Computed values

When Hg3SeS2 in No. 36 is calculated with r²SCAN+rVV10, the average Hg Bader charge is 0.54 e, the average Se Bader charge is -0.45 e and the average S Bader charge is -0.59 e. We ran r²SCAN+rVV10 shifted to the HSE06 gap on C8H6EuNO8 in P-1 and found that its refractive index at 589 nm for light polarized at 14° to b is 1.58, its refractive index at 589 nm for light polarized at 25° to a is 1.74 and its n (λ = 589 nm, E at 57° to c) is 1.97. We ran r2SCAN on Rh7In in No. 225 and found that its formation enthalpy is -0.10 eV/atom. We ran r²SCAN+U on LiVF4 in No. 13 and found that its atomic volume is 10.7 Å³ per atom. When Sc2FeGe2 in No. 12 is calculated with HSE06, the calculated bandgap is 0.00 eV. We ran r²SCAN+rVV10 on C8H10MnN12 in No. 2 and found that its calculated bandgap is 1.29 eV. We ran r2SCAN on SrCa4Rh2 in No. 46 and found that its average Sr Bader charge is 1.00 e, its average Ca Bader charge is 0.99 e and its average Rh Bader charge is -2.48 e. When CsCuInCl6 in C2 is calculated with r²SCAN+rVV10, the electron effective mass mn* (density of states) is 6.6 m_e, the Nc at room temperature is 4.3e+20 cm^-3, the energy offset of the next same-spin conduction band is 2.61 eV, the spin splitting between the conduction band edges is 2.48 eV, the effective hole mass is 27 m_e and the effective hole mass for density of states calculations is 12 m_e. When Na3TlO2 in No. 62 is calculated with r2SCAN, the hole effective mass along c is 1.4 m_e, the mh* along b is 3.3 m_e and the hole mass along the a-axis is 36 m_e. We ran r2SCAN on GdTiGe in No. 139 and found that its real permittivity ε′ at 633 nm is 5.0 and its absorptive part ε2 of the complex permittivity for 633 nm light is 18. We ran r2SCAN on LaCoZn2 in R3m and found that its La 5d partial density of states at the Fermi level per eV per La atom is 0.92, its La 4f partial density of states at the Fermi level per eV per La atom is 0.10, its Co 3d partial density of states at the Fermi level per eV per Co atom is 0.71 and its Zn 3d partial density of states at the Fermi level per eV per Zn atom is 0.012. When Y3Pd12Al in No. 123 is calculated with r2SCAN, the mean imaginary dielectric constant ε₂ due to interband transitions at wavelengths of 800 to 2500 nm is 22. When Rb2Ca2UO6 in No. 12 is calculated with r2SCAN, the average volume of rubidium atoms by Bader partitioning is 25.7 Å^3, the average volume of calcium atoms by Bader partitioning is 12.2 Å^3, the average volume of uranium atoms by Bader partitioning is 14.5 Å^3 and the average volume of oxygen atoms by Bader partitioning is 17.4 Å^3. We ran r2SCAN on La2PdGa3Ge4 in No. 115 and found that its spectral reflectance R(λ) at 450 nm is 59 %, its spectral reflectance R(λ) at 550 nm is 60 %, its spectral reflectance R(λ) at 633 nm is 60 % and its spectral reflectance R(λ) at 650 nm is 60 %. We ran r2SCAN on LaPt2Zn in No. 59 and found that its occupation n_5d per La atom is 2.1, its mean energy of the filled lanthanum 5d states measured from the Fermi level is -2.91 eV, its occupation n_4f per La atom is 0.2, its mean energy of the filled lanthanum 4f states measured from the Fermi level is -2.35 eV, its occupation n_5d per Pt atom is 9.1 and its mean energy of the filled platinum 5d states measured from the Fermi level is -3.21 eV. When C8H10BLiO10 in No. 2 is calculated with r²SCAN+rVV10, the occupation n_1s per H atom is 0.8, the band center ε_1s − E_VBM of occupied H states is -5.03 eV, the occupation n_2p per B atom is 1.1, the band center ε_2p − E_VBM of occupied B states is -7.99 eV, the occupation n_2p per C atom is 2.4 and the band center ε_2p − E_VBM of occupied C states is -5.39 eV.